First-principles data

According to DLPNO-CCSD(T)/CBS//B3LYP-D4 plus ωB97M-V/SMD solvation, the reaction CH$_3$C(O)OOH + SiF$_3$(Si(GeH$_3$)$_2$(SiH$_3$)) → CH$_3$COOH + SiF$_3$(OSi(GeH$_3$)$_2$(SiH$_3$)) in water (solutes in molecular (undissociated) form, 1 M in pure water, implicit solvation only) (remark: checked against only a few measurements) has a ΔG$_{rxn}$ at 25 °C of -514.0 kJ/mol.
According to ωB97M-V/SMD//B3LYP-D4, the aqueous reaction HOCl + H16Si10 (SMILES [SiH2]1[SiH]2[SiH2][SiH]3[SiH2][SiH]1[SiH2][SiH]([SiH2]2)[SiH2]3) → HCl + H16OSi10 (SMILES O[Si]12[SiH2][SiH]3[SiH2][SiH]([SiH2][SiH]([SiH2]3)[SiH2]1)[SiH2]2) (solutes in molecular (undissociated) form, 1 M in pure water, implicit solvation only) (remark: checked against only a few measurements) has a ΔG$_{rxn}$ at 25 °C of -310.1 kJ/mol and a reaction electronic energy of -317.0 kJ/mol.